Within PET-OMAD-S (machine-learned potential), Ga2Sb in P6_3/mmc, #194 (+2.4% strain applied along the [0001] axis) (remark: without LO-TO splitting) is found to have a highest optical phonon frequency at Γ of 133 cm⁻¹. Within r2SCAN, BaSrBiVO6 in R3 (on the lattice of BaSrBiSbO6) (remark: without LO-TO splitting) is found to have a highest optical phonon frequency at Γ of 762 cm⁻¹. InCdSbSe in R3m, #160 was studied in PET-OMAD-S (machine-learned potential) (remark: without LO-TO splitting), where its highest optical phonon frequency at Γ equals 187 cm⁻¹. Within PBEsol, ZnMg4Se5 in R3m, #160 (P = 6 GPa) (remark: without LO-TO splitting) is found to have a highest optical phonon frequency at Γ of 368 cm⁻¹. Within HSE06, MgHfPtZn in F-43m (at 15 GPa) (remark: without LO-TO splitting) is found to have a highest optical phonon frequency at Γ of 313 cm⁻¹. Cd3STe2 in Imm2, #44 was studied in r2SCAN (remark: without LO-TO splitting), where its highest optical phonon frequency at Γ equals 261 cm⁻¹. Within PBEsol, NaSbSe3 in C2/m, #12 (remark: without LO-TO splitting) is found to have a highest optical phonon frequency at Γ of 246 cm⁻¹. Within MACE-MPA-0 (machine-learned potential), Zn3MgNa2K2P4 in Fmm2, #42 (+3% strain applied along the [100] axis) (remark: without LO-TO splitting) is found to have a highest optical phonon frequency at Γ of 309 cm⁻¹. dinickel silicide (Ni2Si) in P-62m, #189 was studied in SevenNet-0 (machine-learned potential) (remark: doubtful: it relaxed to a cell whose proportions differ from the given one's by over 8%; without LO-TO splitting), where its highest optical phonon frequency at Γ equals 394 cm⁻¹. Within rigid-ion Morse (force field), ZnMg4O5 in Immm, #71 (remark: without LO-TO splitting) is found to have a highest optical phonon frequency at Γ of 676 cm⁻¹. Within r2SCAN, AgK3Rb2O2Te in Pmm2, #25 (+3% biaxial strain parallel to (100)) (remark: without LO-TO splitting) is found to have a highest optical phonon frequency at Γ of 507 cm⁻¹. H6O2ICl in R3m was studied in optB88-vdW (remark: doubtful: it relaxed to a cell whose proportions differ from the given one's by over 8%; without LO-TO splitting), where its highest optical phonon frequency at Γ equals 2810 cm⁻¹. Within r2SCAN, C11b AlCr2 (-0.8% biaxial strain parallel to (110)) (remark: without LO-TO splitting) is found to have a highest optical phonon frequency at Γ of 407 cm⁻¹. Within PET-OMat-S (machine-learned potential), NiAu2 in I4/mmm (remark: without LO-TO splitting) is found to have a highest optical phonon frequency at Γ of 205 cm⁻¹. Within r2SCAN+D3(BJ), GaAlMg3Se6 in R3m, #160 (+1.5% strain applied along the [1-100] axis) (remark: without LO-TO splitting) is found to have a highest optical phonon frequency at Γ of 369 cm⁻¹. potassium metagallate (KGaO2) in Pna2_1, #33 was studied in HSE06 (remark: without LO-TO splitting), where its highest optical phonon frequency at Γ equals 798 cm⁻¹.